Simulation summary

Compound & Symmetry & Method & Result \\
\hline
La$_{6}$GaSn & P4/mmm & DFT-r2SCAN & ε$_{2}$^inter(0.5 eV) 46; ε$_{2}$^inter(0.75 eV) 48; ε$_{2}$^inter(1 eV) 46; ε$_{2}$^inter(1.25 eV) 43; ε$_{2}$^inter(1.5 eV) 37; ε$_{2}$^inter(2 eV) 23 \\
Mg$_{2}$NbRh$_{2}$ & Cmmm & DFT-r2SCAN & ε$_{2}$^inter(0.5 eV) 34; ε$_{2}$^inter(0.75 eV) 33; ε$_{2}$^inter(1 eV) 35; ε$_{2}$^inter(1.25 eV) 35; ε$_{2}$^inter(1.5 eV) 32; ε$_{2}$^inter(2 eV) 24 \\
La8CuIn2 & C2/m & DFT-r2SCAN & ε$_{2}$^inter(3 eV) 9.9; ε$_{2}$^inter(5 eV) 4.6 \\
Mg$_{4}$NiRh & P4/mmm & DFT-r2SCAN & ε$_{2}$^inter(3 eV) 13; ε$_{2}$^inter(5 eV) 3.8 \\